Simulation summary

When boron phosphide (space group P6_3/mmc) is calculated with MS2, the electronic density of states near the Fermi level (within about 0.2 eV) is 0.240 states/eV per atom, the mean magnitude of the group velocity on the Fermi surface is 10.69 10⁵ m/s and the energy difference ΔE with respect to the wurtzite phase is 1410 meV/atom.